Computed values

1. Ti3V2CN4 in R3m: PBE density of states within about 0.2 eV of the Fermi level 0.485 states/eV per atom
2. TaMoSSe₃ in P3m1, under biaxial strain of +1% in the (0001) plane: PBE density of states within about 0.2 eV of the Fermi level 0.445 states/eV per atom